compound & system & theory & remark & calculated VBM-referenced mean energy of the in-gap impurity band (IB) for minority spin [eV] & calculated E_min − E_V for the minority-spin impurity band in the band gap [eV] & calculated top of the minority-spin in-gap impurity band relative to the VBM [eV] & electron filling of the in-gap impurity band (minority spin) [%] & proportion of the impurity-induced minority-spin gap states residing on carbon [%] & total projected weight on C's neighbors of the in-gap impurity states in the minority spin channel [%] \\
\hline
AlSb (F-43m) with a substitutional carbon concentration of 1.1×10²¹ cm⁻³ (6.25% of the aluminum sublattice) & non-SOC calculation, ordered array of charge-neutral dopants, undoped r2SCAN+rVV10 cell parameters & DFT-r2SCAN & not checked against measurements & 0.77 & 0.34 & 0.89 & 28 & 16 & 48 \\